First-principles data

According to rev-vdW-DF2//r²SCAN+rVV10, the reaction Pd* + DME(g) → Pd(DME)* (DME = 1,2-dimethoxyethane) at a top Pd atom (originally bonded to 4 Cl) on α-PdCl₂ (110) surface (1.55 nm² cell) (remark: not checked against measurements; a state may be metastable) has a reaction energy of ligand uptake of 0.19 eV.
According to PBE0-D3(BJ)/SMD//B3LYP-D4, the aqueous oxidation of the Ge-Si bond of GeH2-Si on an edge of a ten-atom cage cut from silicon and capped with H, as on a (100) face, with Si elsewhere (a cluster model of SiGe) by H2O2 (3 further explicit waters, etchant at 1 mol/L, multistep oxidation) (remark: this method missed its lab check; in ωB97M-V/SMD it lies below a neighboring minimum, so is no barrier from that side) has a relative Gibbs free energy of TS1 (Si-O bond forming and 2 H transfers, 25 °C, separated reactants set to zero) of 91.1 kJ/mol.
According to rev-vdW-DF2, the elementary reaction Mo(C₆H₆)(CO)₃(ads) → Mo(cyclo[CCHCHCHCHCH])(CO)₃(ads) + H(ads) on Mo(110) bearing 9.1 pre-adsorbed NH per nm² (1.75 nm² cell) (remark: this method missed its lab check on clean surfaces' barriers; the layer rearranges into a lower form than its reference; the barrier may be too high, as the path starts above the reactants' lowest state; counts from the reactant's rearranged layer; the top may be too high, as its layer is in a higher form than the reactant's) has a transition-state energy relative to the adsorbed reactant of 1.53 eV.
According to r²SCAN+rVV10, the band of the W-C stretch of C bonded to O and W (mixed with the skeletal bend at C bonded to O and Ru; 2 modes per cell) at the reacting site after the step W(CO)5* → W(CO)4* + CO* (earlier: W(CO)6 dissociates at its bond to CO) on bare Ru(0001) (1.0 nm² cell) (remark: not checked against measurements; the product may have lower forms) has an I_IR per cell (E ⊥ surface) of 4.9 km/mol.
At the r²SCAN+rVV10 with HSE06 band edges level, a Bᵢ center in Mg₃CdTe₄ [P4̄3m, cubic] (an ordered alloy) (remark: a lower state may be missing; spin-orbit coupling matters here, and is left out; the host's gap may be too narrow) shows a (+/0) level relative to the valence band maximum of 1.66 eV, a (+/0) level's depth below the conduction band minimum of 1.09 eV, a (0/-) level relative to the valence band maximum of 2.21 eV and a (0/-) level's depth below the conduction band minimum of 0.54 eV.
At the transition-state theory on PBEsol with r²SCAN+rVV10's prefactor level, a single Ag adatom on Ag(110) (remark: the same calculation in r2SCAN+rVV10 missed its lab check on barriers) shows a hop frequency per pathway in the second easiest direction at 25 °C of 9e-07 s⁻¹, a hop frequency per pathway in the second easiest direction at 100 °C of 0.0046 s⁻¹, a hop frequency per pathway in the second easiest direction at 250 °C of 77 s⁻¹ and a hop frequency per pathway in the second easiest direction at 400 °C of 17000 s⁻¹.
At the DFT-r2SCAN level, Sb dissolved in hafnium monocarbide (HfC) [Fm3̄m, cubic] (rich limits set by the pure elements or spontaneous vacancies, ignoring other compounds) (remark: this method missed its lab check) shows an equilibrium activation energy for diffusion by the C vacancy mechanism, relative to its most stable site (Hf-rich limit) of 3.83 eV and an equilibrium activation energy Q for diffusion via C vacancies in the C-rich limit, measured from its lowest-energy site of 6.92 eV.
At the DFT-r2SCAN level, In2O3 (Ia-3) with Hf on 1.56% of the In sites (4.8×10²⁰ cm⁻³) (periodic array of neutral dopants, site beside 6 O, at the undoped r2SCAN lattice, site symmetry 2, no spin-orbit coupling) (remark: not checked against measurements; another form is close in energy, and other methods may prefer it) shows a height of the Fermi level above the conduction band bottom of 0.830 eV.
According to rev-vdW-DF2 on r²SCAN+rVV10 geometries, a lone F atom on freestanding monolayer h-BN hosting a 21.8° tilt boundary of 5–7 rings with homonuclear N–N bonds (the relaxed defect's two sides differ, and one is called the upper) (remark: r2SCAN+rVV10 missed the one such barrier measured; bonds of the sheet break open; the atom probably desorbs more easily than it passes; partly strain, at r2SCAN+rVV10's lattice constant) has an E_b (from above, from the landing site) of 4.08 eV and a translocation barrier from the lower-side landing site of 4.31 eV.
At the rev-vdW-DF2//r²SCAN+rVV10 level, the ligand transfer F* + Sn(acac)2 → acac* + SnF(acac), which hands acac to a top Al atom (originally bonded to 5 F) on amorphous AlF3 (1.39 nm² cell) (remark: not checked against measurements; one site of one small amorphous model) shows a relative energy of the most stable bound configuration found, referenced to the separated reactants of -2.75 eV and a reaction energy from the most strongly bound state found to the separated products of 2.13 eV.
According to rev-vdW-DF2, the band of the bend of OH bonded to Si (mixed with the Si-O stretch of OH bonded to Si; motion of the slab's own bonds; the lower in wavenumber of 2 such; one mode per cell) at the reacting site before the step O-SiMe3* + BCl3 → O-BCl2* + SiMe3Cl (earlier: SiMe3(NMe2) binds at O-H and loses NMe2 as HNMe2) on α-cristobalite SiO₂(101) with a single-silanol density of 4.9 nm⁻² (1.6 nm² cell) (remark: not checked against measurements) has an I_IR per cell (E ⊥ surface) of 0.2 km/mol.
At the rev-vdW-DF2 level, H in place of one Si atom in the top plane of the Ni/Si-terminated NiSi(010) surface (axes b < a < c, H sits at the side of the vacancy, whose formation is included) (remark: this method missed its lab check on pure metals) shows a substitutional energy of H in place of Si (H from ½ H₂ gas, Si to bulk Si) of 0.59 eV and an E_segr from a like site at 5.0 Å depth to this site (negative if exothermic) of -0.97 eV.